{"formula": "amorphous In-Ga oxide (In:Ga = 1:2)", "case": "O atom (bonded to 2 In and 1 Ga at 1.88 to 2.06 Å), defect-free, quenched sample 3", "xc": "LAK on r2SCAN geometries", "remark": "such values missed their lab check; a learned potential made the glass", "quadrupole coupling C_Q of ¹⁷O [MHz]": 5.01}
{"formula": "lone W ad-atom on Nb(100)", "xc": "GGA-PBEsol", "remark": "the same calculation in r2SCAN+rVV10 missed its lab check on barriers", "hopping diffusion barrier in the easiest direction [eV]": 1.395, "barrier for exchange with a surface atom [eV]": 1.836}
{"formula": "hexagonal lanthanum oxide", "sg": "P-3m1", "case": "Y incorporated on the La sublattice complexed with Zr incorporated on the La sublattice, charge -1, atom: Zr with 5 O at 2.08 to 2.16 Å, part of the defect", "xc": "PBEsol ΔSCF on r2SCAN geometries", "remark": "such values missed their lab check, which had only other elements", "core-level Zr 3d binding-energy shift (relative to Zr on La's site at charge +1) [eV]": -1.48}
{"formula": "fcc Au with K in place of Au at its Σ7 (321)[-111] symmetric tilt grain boundary", "case": "coverage of 1 K per 0.32 nm² of grain boundary, strained in tension perpendicular to the boundary at 0 K without Poisson contraction, 44-site bicrystal supercell with a smallest lateral dimension of 5.1 Å and boundaries separated by 12 Å", "xc": "r²SCAN", "remark": "not checked against measurements; a rearranged structure's, as it gave way in part first, so it may depend much on the loading steps; usually a few % past an instability", "ideal tensile strength (the highest normal stress) [GPa]": 7.1}
{"formula": "HfO2 in the orthorhombic Pbcn structure with 6.25% Y and 6.25% V substitution on the cation sublattice", "case": "σ = 0, single SQS configuration, Hf28Y2V2O64", "xc": "r2SCAN+rVV10", "remark": "not checked against measurements", "shortest edge of the pseudocubic cell [Å]": 4.912, "middle edge of the pseudocubic cell [Å]": 5.182, "longest edge of the pseudocubic cell [Å]": 5.699}
{"formula": "reaction Rh(EtCp)(chd)* → Rh(cyclo[C(CHCH3)CHCHCHCH])(chd)* + H* on Rh(100)", "case": "chd: 1,3-cyclohexadiene", "xc": "rev-vdW-DF2", "remark": "this method missed its lab check", "activation barrier from the adsorbed reactant [eV]": 0.27, "energy of the transition state relative to the gas-phase reactant [eV]": -1.59}
{"formula": "aqueous cleavage of the Si-H bond of SiH(CH3)2-H (a cluster model of hydrogen-rich SiC or SiCO) by F⁻", "case": "associative attack at 1 molar etchant, with 3 more water molecules included explicitly", "xc": "ωB97M-V/C-PCM//B3LYP-D4", "remark": "this method missed its lab check", "Gibbs energy of the reactant complex relative to the separated reactants (25 °C) [kJ/mol]": 41.7, "Gibbs energy of the first transition state relative to the separated reactants (Si-F forms, 25 °C) [kJ/mol]": 82.3, "Gibbs energy of the second intermediate relative to the separated reactants (with the bond broken and a new group on the center, 25 °C) [kJ/mol]": 87.3, "Gibbs energy of the third transition state relative to the separated reactants (H transfer, 25 °C) [kJ/mol]": 96.8, "Gibbs energy of the product complex relative to the separated reactants (25 °C) [kJ/mol]": -17.4}
{"formula": "silanol-terminated SiO2 (α-cristobalite, (101) face) with 4.9 single ≡Si–OH sites per nm²", "case": "O atom (in C5H7NiO2; bonded to C and Ni; one of 2 alike) of the adsorbed product of the step O-H* + Ni(acac)2 → O-Ni(acac)* + Hacac, 0.61 nm⁻² coverage", "xc": "PBEsol ΔSCF on r2SCAN+rVV10 geometries", "remark": "not checked against measurements; the product may have lower forms", "core-level O 1s binding-energy shift (relative to O bonded to C and Ni in gaseous Ni(acac)2) [eV]": 0.35}
{"formula": "rutile germanium dioxide", "sg": "P42/mnm", "case": "As incorporated on the Ge sublattice complexed with a vacancy on the Ge sublattice, charge -2, spin 1/2, about C1 symmetry, nucleus: O with 3 Ge at 1.87 to 1.92 Å, 2.65 Å from the atom with the most spin", "xc": "r2SCAN on HSE06 geometries", "quadrupole coupling eQVzz/h of ¹⁷O [MHz]": 7.28, "net spin on the atom (in its Voronoi cell) [electrons]": 0.025}
{"formula": "hafnium silicate", "sg": "I41/amd", "case": "Sn incorporated on the Hf sublattice, charge +1, spin 1/2, about C1 symmetry, nucleus: Hf with 8 O at 2.05 to 2.28 Å, 2.12 Å from the atom with the most spin", "xc": "HSE", "remark": "the isotropic part lacks core polarization", "principal ¹⁷⁷Hf hyperfine value (smallest in size) [MHz]": -15.8, "principal ¹⁷⁷Hf hyperfine value (middle in size) [MHz]": -17.0, "principal ¹⁷⁷Hf hyperfine value (largest in size) [MHz]": -18.3}
{"formula": "amorphous mixed oxide of indium, gallium and zinc in the atomic proportions 3:1:1", "case": "O atom (bonded to 3 In; to 3 In and 1 Ga without the defect; 2.77 Å from the defect) at an O vacancy holding one H (charge +1; as H on metal; the missing O was bonded to 4 In; nearest metals In at 2.1 Å, In at 2.2 Å, In at 2.6 Å, In at 2.6 Å and In at 3.7 Å)", "xc": "r²SCAN", "remark": "such values missed their lab check; a learned potential made the glass", "quadrupole coupling C_Q of ¹⁷O [MHz]": 4.37, "field-gradient asymmetry η": 0.59}
{"formula": "rhenium", "sg": "P63/mmc", "case": "migration of the C interstitial, easiest diffusion direction, lying in (001)", "xc": "PBEsol + harmonic transition-state theory on rescaled r2SCAN geometries and vibrations", "remark": "the same calculation in r2SCAN missed its lab check on diffusivities", "log10 of the diffusivity in m²/s (100 °C)": -40.8, "log10 of the diffusivity in m²/s (400 °C)": -25.2, "log10 of the diffusivity in m²/s (800 °C)": -17.9, "activation energy of diffusion (Arrhenius slope at 400 °C) [eV]": 2.60, "log10 of the diffusion prefactor D0 in m²/s (400 °C)": -5.7}
{"formula": "cubic diamond (carbon)", "case": "substitutional B complexed with substitutional O, charge -2, spin 1/2, about C1 symmetry, nucleus: C with 4 C at 1.53 to 1.55 Å, 2.33 Å from the atom with the most spin, the lower in isotropic coupling's size of 2 such", "xc": "PBEsol on HSE06 geometries", "isotropic ¹³C hyperfine coupling a [MHz]": 33.7, "axial ¹³C hyperfine coupling b (A∥ = a + 2b) [MHz]": 2.53, "net spin on the atom (in its Voronoi cell) [electrons]": 0.026}
{"formula": "cobalt monosilicide", "sg": "P213", "case": "freestanding (100) thin film (t = 1.1 nm), 20-atomic-layer slab, both surfaces Co/Si-terminated and cut 0.87 Å above the next Co/Si layer, ordered N adlayer on the top surface at 5.2 atoms/nm²", "xc": "PBEsol on rescaled r2SCAN geometries", "remark": "functionals differ widely on its moments", "density of states at the Fermi level (per atom of the conductor) [states/(eV atom)]": 0.602}
{"formula": "cleavage of the In–As bond by HF in water for the In(OH)2(H2O)-AsH2 cluster model of InAs", "case": "no further explicit waters, etchant at 1 mol/L, a second alternative to the lowest path found, a path on which the metal first binds the new group", "xc": "ωB97M-V/SMD//B3LYP-D4", "remark": "this method missed its lab check; the metal has fewer neighbors than in many solids, so may react far more easily than its film; the metal may hold too few waters; ωB97M-V's barriers on metals are below measured ones", "Gibbs energy barrier at 25 °C (largest rise from the reactants or any minimum reached first) [kJ/mol]": 123.9}
{"formula": "reaction MoH2Cp2* → MoHCp2* + H* on Mo(110) precovered with 6.8 O per nm²", "case": "in-plane cell area 1.75 nm²", "xc": "harmonic transition-state theory on RPBE//rev-vdW-DF2", "remark": "may be too fast, as any rise to the separated fragments isn't counted", "log10 of the reaction probability per collision from the gas (300 °C, if the layer doesn't block it)": 0.0}
{"formula": "a-InGaZnO4 at a low density of 4.75 g/cm³", "case": "O atom (bonded to 1 Ga and 2 Zn; 2.50 Å from the defect) at an O vacancy (charge +2; the missing O was bonded to 1 In and 3 Zn; nearest metals Zn at 2.0 Å, Zn at 2.5 Å, In at 2.5 Å, Zn at 2.9 Å and Zn at 3.2 Å)", "xc": "LAK on r2SCAN geometries", "remark": "such values missed their lab check; a learned potential made the glass", "quadrupole coupling C_Q of ¹⁷O [MHz]": 4.14}
{"formula": "Hf0.5Zr0.5O2 in the antipolar Pbca structure with a cation-site Ti doping level of 12.5%", "case": "+2% biaxial strain relative to the polar phase's (111) plane, lowest-energy orientation for this phase, one Hf14Zr14Ti4O64 SQS cell", "xc": "r2SCAN+rVV10", "remark": "not checked against measurements", "energy relative to the polar Pca21 film [meV per formula unit]": 10.6}
{"formula": "amorphous Ga-Zn oxide (Ga:Zn = 1:1)", "case": "O atom (neighbours Ga at 1.85 Å (which has 4 O), Ga at 1.89 Å (4 O), Ga at 1.98 Å (3 O); 3.07 Å from the defect) at an O vacancy (charge 0; the missing O was bonded to 1 Ga and 3 Zn; nearest metals Zn at 1.6 Å, Ga at 1.6 Å, Zn at 1.8 Å, Ga at 3.0 Å and Zn at 3.0 Å)", "xc": "HSE06 on r2SCAN geometries", "remark": "such values missed their lab check; a learned potential made the glass", "quadrupole coupling C_Q of ¹⁷O [MHz]": 5.78, "field-gradient asymmetry η": 0.48}
{"formula": "gaseous phosphorus pentafluoride (PF5)", "case": "F atom (bonded to P; F-P 1.54 Å; one of 3 alike), one molecule in free space", "xc": "CCSD(T) with a fixed core hole on r2SCAN+rVV10 geometries", "core-level F 1s binding-energy shift (relative to F bonded to H in gaseous HF) [eV]": 1.10}
{"formula": "vitreous Sc2O3", "case": "reaction Sc-O + HF → Sc-F + H-O of one molecule with one Sc-O bond, for one 2.11 Å Sc–O bond giving a low product, where the attacked Sc has 6 O nearest neighbours and the leaving O has 4 Sc at 101°, 104° and 113° to the bond", "xc": "PBE0-D3(BJ) on r2SCAN+rVV10 geometries", "remark": "a learned potential made the glass; the molecule falls apart with no barrier; the attacked bond doesn't fully break", "calculated gap of the cell at Γ (in the product) [eV]": 6.02}
{"formula": "gas-phase protolysis Ni(CH2CHCH2)Cp + CH3C(O)OH → Ni(CH2CHCH2)(CH3C(O)O) + CpH", "xc": "PW6B95-D3(BJ)//ωB97X-D3(BJ)", "remark": "the same calculation in ωB97M-V missed its lab check on transition metals' reaction enthalpies", "reaction enthalpy at 298 K [kJ/mol]": 27.9}
{"formula": "amorphous oxide of Ga and Zn in the atomic ratio 2:1", "case": "Ga atom (bonded to 5 O; 3.89 Å from the defect) at an O vacancy with one H 2.0 Å away (charge -1; as H on metal; the missing O was bonded to 2 Ga and 2 Zn; the metals nearest to the vacant site are Ga at 1.5 Å, Zn at 1.6 Å, Ga at 2.0 Å, Zn at 2.7 Å and Zn at 2.8 Å)", "xc": "r²SCAN", "remark": "not checked against measurements; a learned potential made the glass; metals trap two of the electrons; without the cell's charged background, about 0.2 eV higher per unit of positive charge; with the core hole its sign may differ", "initial-state Ga 1s binding-energy shift (relative to its element's mean in the defect-free film) [eV]": 0.01, "initial-state Ga 1s binding-energy shift (relative to the same atom without the defect) [eV]": 0.24}
{"formula": "monoclinic hafnium oxide", "sg": "P21/c", "case": "Sr incorporated on the Hf sublattice complexed with Ti incorporated on the Hf sublattice, charge -1, spin 1/2, about C1 symmetry, nucleus: Sr with 7 O at 2.27 to 2.55 Å, part of the defect, 4.45 Å from the atom with the most spin", "xc": "PBEsol on HSE06 geometries", "remark": "this charge is never the stable one", "net spin on the atom (in its Voronoi cell) [electrons]": 0.009}